DFT results

formula; space group; system; theory; remark; oxygen-17 hyperfine interaction tensor eigenvalue closest to zero [MHz]; intermediate-magnitude principal value of the ¹⁷O hyperfine tensor [MHz]; ¹⁷O principal hyperfine coupling constant (largest in magnitude) [MHz]; core contribution to the ¹⁷O Fermi contact term [MHz]
bixbyite In2O3; Ia-3; Zr on In's site next to interstitial F, charge +1, spin 1/2, on the In site with 6 O at a mean 2.19 Å, about C1 symmetry, nucleus: O with 4 In at 2.13 to 2.23 Å, 2.62 Å from the atom with the most spin; DFT-HSE06; a lower, rearranged state exists; 0.57; 0.67; -37.6; 10.9
HfSiO4; I41/amd; P on Si's site next to Si on Hf's site, charge 0, spin 1/2, about C1 symmetry, nucleus: O with 1 Si at 1.59 Å and 1 Hf at 2.07 Å, 2.33 Å from the atom with the most spin; DFT-HSE06; -; -16.4; -16.4; -30.6; 3.25
tetragonal SrTiO3; I4/mcm; Cd on Ti's site, charge -1, spin 1/2, about C1 symmetry, nucleus: O with 1 Ti at 1.79 Å, 1 Cd at 2.15 Å and 4 Sr at 2.62 to 2.99 Å, 4.87 Å from the atom with the most spin; DFT-HSE06; "this charge is never the stable one; some of the distortion may be the host's own"; -2.26; -2.36; -8.40; 1.64
hafnium zirconium oxide HfZrO4; Pc; Mg(Hf)–H(i), polar orthorhombic phase, Hf and Zr in alternate (001) planes, charge 0, spin 1/2, about C1 symmetry, nucleus: O with 1 Mg at 2.10 Å, 1 Hf at 2.27 Å and 1 Zr at 2.27 Å, with the most spin; DFT-HSE06; this charge is never the stable one; 78.2; 79.7; -298; 107
monoclinic HfO2; P21/c; Al(Hf)–Cu(i), charge +1, spin 1/2, about C1 symmetry, nucleus: O with 1 Cu at 1.95 Å and 3 Hf at 2.14 to 2.23 Å, 1.95 Å from the atom with the most spin; DFT-HSE06; -; -23.6; -23.7; -68.7; 11.8
rutile SnO2; P42/mnm; Sb(Sn)–Zn(Sn), charge +1, spin 1, about C1 symmetry, nucleus: O with 2 Sn at 2.17 to 2.18 Å and 1 Zn at 2.22 Å, 2.9 Å from the atom with the most spin; DFT-HSE06; -; 40.7; 42.6; -158; 58.0
alpha-quartz SiO2; P3221; Ga on Si's site next to interstitial Cu, charge +1, spin 1/2, about C1 symmetry, nucleus: O with 2 Si at 1.63 to 1.64 Å, 2.67 Å from the atom with the most spin; DFT-HSE06; -; -6.97; -7.11; -13.9; 1.43
monoclinic ZrO2; P21/c; C(O)–Ga(Zr), charge 0, spin 1/2, on the O site with 3 Zr at a mean 2.09 Å, about C1 symmetry, nucleus: O with 3 Zr at 2.03 to 2.18 Å, 2.98 Å from the atom with the most spin; DFT-HSE06; this charge is never the stable one; -4.26; -4.48; -11.7; 1.81